Simulation summary

With r2SCAN meta-GGA, we obtain for Sr4TiRuO8 [Cmmm] an average volume per atom of 13.8 Å³/atom.

Calculations on Li_Ti in beta-Ti3Au (1 of 24 replaced) with MACE-MPA-0 (machine-learned potential) yield an energy of substitution of 1.05 eV.

With HSEsol, we obtain for CsAgSnCl6 (11-20) [P312] (10.2 Å thick film) (remark: doubtful: it includes the strain energy of another functional's geometry) a γ_surf of 0.20 J/m^2.

Calculations on K2CaCdSb2 [P-4m2] with HSE06 hybrid DFT yield a calculated maximum bandgap in the neighbourhood of the Fermi energy of 1.296 eV and a calculated HOMO-LUMO gap of 1.296 eV.